First-principles data

A Mo_In center in InGaO3 (R32) (1 in 8) was studied in GGA-PBE, where its substitution energy equals 0.7 eV.
Within r²SCAN+rVV10, a S_As center in AgPAsI (Pmm2) (1 in 8) (remark: doubtful: it includes the strain energy of another functional's geometry) is found to have a substitution energy of -1.2 eV.